Calculated properties

We ran DFT (PBEsol) on KTlO (space group C2/m) ([100] axis strained uniaxially by -0.8%) and found that its calculated energy gap is 1.09 eV.

We ran CHGNet 0.3.0 (machine-learned potential) on rock-salt ThN (space group Fm-3m) and found that its shear modulus (VRH average) is 56.16 GPa, its VRH Young's modulus is 154.4 GPa, its elastic stiffness constant C$_{11}$ is 285.7 GPa, its elastic stiffness constant C$_{12}$ is 164.7 GPa, its elastic stiffness constant C$_{44}$ is 53.45 GPa and its Poisson's ratio ν$_H$ in the Hill approximation is 0.374.

When ordered Sr$_{2.5}$Ca$_{0.5}$Hg$_2$ (space group P4/mmm) is calculated with DFT (r2SCAN), the volume per atom is 34.7 Å^3/atom.

We ran rev-vdW-DF2 on HfVSn2S8 (space group P3m1) (+1% biaxial strain in the (0001) plane) and found that its mean density of states in a window of roughly ±0.4 eV centred on E$_F$ is 0.264 states/eV per atom, its spin polarization near the Fermi level is 77.93 %, its maximum site-projected spin moment is 1.213 μ_B, its energy relative to the unstrained structure is 1.914 meV atom⁻¹ and its average in-plane stress (tensile positive) is 1.383 GPa.

When Ba$_2$CrNbO$_6$ (space group Fm$\bar{3}$m) ([111] axis strained uniaxially by -0.8%) is calculated with r2SCAN+rVV10 (remark: not the ground state), the magnetic moment is 0.30 μB/atom.

When AgRu (space group R-3m) is calculated with AM05, the formation energy from the elements is 0.56 eV per atom.

We ran HSE03 on IrAg2Cu2Al5 (space group Cm) and found that its mean density of states in a window of roughly ±0.2 eV centred on E$_F$ is 0.234 states/eV per atom.

We ran DFT (PBEsol) on U2Zr (space group P6/mmm) (remark: without LO-TO splitting) and found that its ω$_{max}$(Γ) is 183 cm^-1.

When BaSrZr2O6 (space group Pmma) (Pmma order with 67% unlike pairs) is calculated with DFT (PBEsol), the electron band mass is 0.53 m0.

We ran EAM (force field) on Cu$_3$Mg (space group Pm$\bar{3}$m) and found that its lowest optical-branch frequency at the BZ center (negative for an imaginary mode) is 98.61 cm^-1.

When Sb$_2$Te$_3$ (space group P2$_1$/m) is calculated with r2SCANh, the onset energy of strong light absorption (abs. coeff. 10/μm) is 0.984 eV, the optical reflectivity at a wavelength of 589 nm is 56.81 %, the refractive index n (λ = 589 nm) is 4.853, the k (589 nm) is 3.269, the refractive index n (λ = 193 nm) is 0.947 and the k (193 nm) is 1.811. Experiment gives Sb2Te3 (trigonal, R-3m) a refractive index of 9.

When A15 Nb$_3$Si ([001] axis strained uniaxially by +0.8%) is calculated with hybrid DFT (HSE06), the mean density of states in a window of roughly ±0.2 eV centred on E$_F$ is 0.848 states/eV per atom.

We ran DFT (r2SCAN) on Ag$_5$Li$_3$ (space group P4/mmm) (under 9 GPa pressure) and found that its mean density of states in a window of roughly ±0.2 eV centred on E$_F$ is 0.307 states/eV per atom.

When Fe$_2$Pt$_3$Ni$_3$ (space group Cm) is calculated with PET-OMat-S (machine-learned potential), the shear modulus (VRH average) is 77.86 GPa, the VRH Young's modulus is 206.7 GPa, the Poisson's ratio ν$_H$ in the Hill approximation is 0.327, the longitudinal sound velocity v$_l$ (polycrystalline) is 4.689 km/s, the polycrystalline shear wave velocity is 2.376 km/s and the elastic-constant Debye temperature T$_D$ is 336.0 K.

When Ti$_3$Ru$_4$Sb (space group R$\bar{3}$m) is calculated with SevenNet-0 (machine-learned potential), the lowest optical-branch frequency at the BZ center (negative for an imaginary mode) is 81.55 cm^-1.

We ran DFT (r2SCAN) on AuSbO2 (space group R-3m) (-2% biaxial strain in the (0001) plane) (remark: doubtful: the gap is so narrow that the bands may be crossed or inverted) and found that its calculated energy gap is 0.09 eV.

When MnPdPtO6 (space group P-31c) (spins alternating (0001) planes) is calculated with r2SCAN+rVV10, the volume per atom is 11.0 Å^3/atom.

When Ni$_5$Pd (space group P4/mmm) (spin polarisation off) is calculated with DFT (r2SCAN), the mean density of states in a window of roughly ±0.2 eV centred on E$_F$ is 2.430 states/eV per atom and the total energy minus that of the run with ferromagnetic starting moments is 122.9 meV per Ni atom.

We ran vdW-DF2 on SrZnO$_2$ (space group R$\bar{3}$m) (+2% (10$\bar{1}$0) biaxial strain, out-of-plane dimension fixed) and found that its electron band mass is 0.47 m0.

We ran GAM on Ti2TaNbNi2Al10 (space group I4/mmm) and found that its magnetic moment is 0.14 μB/atom.

We ran DFT (r2SCAN) on scheelite-type ZrGeO$_4$ ((001)-plane biaxial strain: -0.5%) and found that its calculated minimum direct energy gap is 4.746 eV.

When FeRh$_2$Al$_3$ (space group P4/mmm) is calculated with hybrid DFT (HSE06), the bulk modulus K is 211 GPa.

When Li$_9$BiSb$_2$ (space group Immm) ((001)-plane biaxial strain: +1.5%) is calculated with GW (G0W0@r2SCAN) (remark: doubtful: the k-mesh, or the interpolation on it, may be too coarse), the calculated energy gap is 1.02 eV.

When Ti2CoNiSi2 (space group R3m) is calculated with WC, the calculated energy gap is 0.00 eV.

When Sc$_3$TiN$_4$ (space group P2/c) is calculated with optPBE-vdW (remark: doubtful: it includes the strain energy of another functional's geometry), the formation energy from the elements is -2.04 eV per atom.

We ran DFT (r2SCAN) on MgCdZn$_2$Se$_4$ (space group I$\bar{4}$2m) and found that its shear modulus (VRH average) is 21.87 GPa, its VRH Young's modulus is 58.23 GPa, its elastic stiffness constant C$_{11}$ is 73.54 GPa, its elastic stiffness constant C$_{12}$ is 48.40 GPa and its elastic stiffness constant C$_{13}$ is 48.75 GPa.

When CuBrI (space group Cmc21) (at 4 GPa) is calculated with rev-vdW-DF2, the volume per atom is 23.3 Å^3/atom.

When Sc$_3$InAlN$_5$ (space group R3m) (under 6 GPa pressure) is calculated with HSEsol, the calculated energy gap is 1.89 eV.

We ran DFT (LDA) on InTlF$_6$ (space group R$\bar{3}$) and found that its bulk modulus K is 67 GPa.

We ran r2SCAN+SOC on Hf$_3$TaAu$_8$ (space group Immm) (remark: doubtful: it includes the strain energy of another functional's geometry) and found that its formation energy from the elements is -0.42 eV per atom.

We ran rev-vdW-DF2 on GaAlO$_3$ (space group Cmc2$_1$) and found that its volume per atom is 10.1 Å^3/atom.

When Zn2Al (space group C2/c) is calculated with DFT (r2SCAN), the average distance from the Zn site to its 12 nearest neighbors is 2.841 Å.